DFT results

According to r2SCAN+rVV10, the reaction [C2H2N3]* + HfCp(NMe2)3 → NMe2* + [C2H2N3]Hf(C5H5)(NMe2)2* (HfCp(NMe2)3 = (cyclopentadienyl)tris(dimethylamido)hafnium) at a full inhibitor layer of 1,2,4-triazole (bound by triazole + OH* → C2H2N3* + H2O; 4.2 per nm²) on a-HfO2 slab with 6.7 surface OH per nm² (supercell area of 1.19 nm²) (remark: an unconfirmed saddle; one patch of a glass that a learned potential made) has a reacting Hf-N distance at the transition state, shortest of 4 of 2.38 Å and a longest of 4 reacting Hf–N distances in the TS geometry of 4.11 Å. At the r2SCAN+rVV10 level, the reaction Hf(NMe2)4 → Hf(NMe2)3* + NMe2* (Hf(NMe2)4 = tetrakis(dimethylamido)hafnium) at a full inhibitor layer of aniline (bound by aniline → C6H6N* + ½ H2; 3.9 per nm²), less one molecule per cell, on Cu (100), bare (supercell area of 1.01 nm²) shows a reacting Hf-N distance at the transition state of 3.20 Å, a reacting Hf-Cu distance at the transition state of 3.54 Å and a reacting N-Cu distance at the transition state of 2.33 Å.